crystal & symmetry & case & functional & remark & result \\
\hline
Ga$_{3}$AlIn$_{2}$N$_{6}$ & #157 & (10$\bar{1}$0) surface plane, 4.9 Å thick & PBEsol & - & average nearest-neighbor distance ⟨d$_{NN}$⟩ 1.911 Å; slab thickness between the outermost nuclei 3.266 Å; min. internuclear distance 1.847 Å \\
CaFe$_{2}$PAs & #107 & (100) surface plane, 3.9 Å thick & PBE & doubtful & average nearest-neighbor distance ⟨d$_{NN}$⟩ 2.290 Å; slab thickness between the outermost nuclei 3.633 Å; min. internuclear distance 2.156 Å \\
BiSb$_{3}$Se$_{2}$Te$_{4}$ & #8 & isolated sheet, layer count 1 & PBE+D3(BJ) & - & average nearest-neighbor distance ⟨d$_{NN}$⟩ 2.975 Å; thickness d from the bottommost to the topmost atom 7.149 Å; length of lattice vector a 4.180 Å; b-axis lattice constant 7.253 Å \\
beta-RuP4 & P-1 & (001) surface, 11.7 Å film & PBE & - & average nearest-neighbor distance ⟨d$_{NN}$⟩ 2.230 Å; slab thickness between the outermost nuclei 10.80 Å; min. internuclear distance 2.197 Å \\
WMoO$_{4}$ & #65 & (010) surface plane, 14.0 Å thick & PBEsol & - & average nearest-neighbor distance ⟨d$_{NN}$⟩ 1.943 Å; slab thickness between the outermost nuclei 13.61 Å; min. internuclear distance 1.847 Å \\
Y$_{2}$ClF & #160 & (11$\bar{2}$0) surface plane, 7.4 Å thick & PBE & - & average nearest-neighbor distance ⟨d$_{NN}$⟩ 2.443 Å; slab thickness between the outermost nuclei 5.956 Å; min. internuclear distance 2.132 Å \\
In$_{3}$NPAs & #44 & (100) surface plane, 6.0 Å thick & PBEsol & - & average nearest-neighbor distance ⟨d$_{NN}$⟩ 2.366 Å; slab thickness between the outermost nuclei 4.927 Å; min. internuclear distance 2.153 Å \\
CaBi$_{2}$ & #63 & (001) surface plane, 6.8 Å thick & r²SCAN & - & average nearest-neighbor distance ⟨d$_{NN}$⟩ 3.237 Å; slab thickness between the outermost nuclei 4.781 Å; min. internuclear distance 3.036 Å \\
Li$_{2}$AgSb & #63 & (100) surface plane, 8.1 Å thick & PBE & - & average nearest-neighbor distance ⟨d$_{NN}$⟩ 2.747 Å; slab thickness between the outermost nuclei 6.423 Å; min. internuclear distance 2.723 Å \\
Ru$_{2}$PAs & #26 & (010) surface plane, 19.5 Å thick & PBE & - & average nearest-neighbor distance ⟨d$_{NN}$⟩ 2.305 Å; slab thickness between the outermost nuclei 18.14 Å; min. internuclear distance 2.195 Å \\
PdNiGeSi & #31 & (100) surface plane, 8.4 Å thick & PBE & - & average nearest-neighbor distance ⟨d$_{NN}$⟩ 2.353 Å; slab thickness between the outermost nuclei 6.774 Å; min. internuclear distance 2.222 Å \\
LaScTe & - & thin (100)-oriented layer, ~9 Å thick, indexed on the ordered crystal's axes, outermost Sc replaced by Nb & PBE & - & average nearest-neighbor distance ⟨d$_{NN}$⟩ 2.924 Å; thickness d from the bottommost to the topmost atom 7.457 Å; distance from a substituent to the closest unsubstituted atom of the slab 2.793 Å \\
NaTmO$_{2}$ & #141 & (001) surface plane, 7.7 Å thick & PBE & - & average nearest-neighbor distance ⟨d$_{NN}$⟩ 2.241 Å; slab thickness between the outermost nuclei 5.587 Å; min. internuclear distance 2.149 Å \\
WGeSi & I4mm & (110) surface, 13.9 Å film & PBE & - & average nearest-neighbor distance ⟨d$_{NN}$⟩ 2.581 Å; slab thickness between the outermost nuclei 12.03 Å; min. internuclear distance 2.497 Å \\
MoSSe & #62 & isolated sheet, N = 3 layers & r²SCAN+D3(BJ) & - & average nearest-neighbor distance ⟨d$_{NN}$⟩ 2.440 Å; thickness d from the bottommost to the topmost atom 16.26 Å; mean interlayer distance 6.421 Å \\
KRbAu2 & Fm-3m & (110) surface, 14.5 Å film & PBE & - & average nearest-neighbor distance ⟨d$_{NN}$⟩ 3.500 Å; slab thickness between the outermost nuclei 11.90 Å; min. internuclear distance 3.437 Å \\